Compound & Space group & System & Theory & Result \\
\hline
Pb2SeTe(110) surface & #10 & film thickness 3.8 Å & WC & ionization potential 4.02 eV \\
GaIn4P5 & #82 & - & DFT (r2SCAN) & volume per atom 24.5 Å^3/atom \\